Task: estimate the r²SCAN ΔSCF result for interstitial O in zinc-blende GaAs (F-43m) (charge 0, atom: Ga with 1 O at 1.83 Å and 3 As at 2.42 to 2.43 Å, 1.8 Å from the defect) (remark: such values missed their lab check, which had only other elements; one k-point can split like atoms by about 0.3 eV).
Answer: Ga 2p initial-state CLS vs. defect-free bulk -0.40 eV and final-state contribution to the Ga 2p core-level shift relative to the perfect crystal 0.19 eV

Q: What does PBEsol ΔSCF on HSE06 geometries give for a Ga atom (bonded to 3 N at 1.97 to 2.01 Å; 1.9 Å from the defect's centre; 5.9 Å into the Al0.25Ga0.75N from the interface at the Ga face (0001) of Al0.25Ga0.75N) at an N vacancy (charge 0; spin moment 1 μB; 6.1 Å into the Al0.25Ga0.75N from the interface at the N face (000-1) of Al0.25Ga0.75N) in a stack of Al₂O₃/Al₀.₂₅Ga₀.₇₅N(0001) (remark: atoms' shifts narrowly missed their lab check; one small model of the interface; the glass has partly ordered)?
A: The Ga 2p chemical shift due to initial-state effects, relative to the same atom in the defect-free system is 0.07 eV and the final-state term of ΔEB(Ga 2p) relative to the same atom in the defect-free model is -0.51 eV.